crystal, system, functional, remark, result
zinc-blende gallium monoarsenide, "B-on-Ga substitution (B(Ga)), electrically neutral, 1x10^20 defects/cc", r2SCAN + T-matrix and Boltzmann transport, this method missed its lab check, "phonon thermal conductivity at 300 K with the defect's mass mismatch but unchanged force constants 35.2 W m⁻¹ K⁻¹; κL (300 K, defect IFC perturbation only) 33.7 W m⁻¹ K⁻¹"
Ti2GaN MAX phase, r2SCAN lattice parameters and atomic positions, HSE06 + Boltzmann transport with a constant mean free path, not checked against measurements, "orbital magnetoresistance with the field perpendicular to the current (three-axis average, field × mean free path = 100 T nm) 1.6 %; orbital magnetoresistance with the field perpendicular to the current (three-axis average, field × mean free path = 1000 T nm) 39 %; three-axis-averaged longitudinal orbital magnetoresistance at Bλ = 100 T·nm 0.53 %; three-axis-averaged longitudinal orbital magnetoresistance at Bλ = 1000 T·nm 10 %"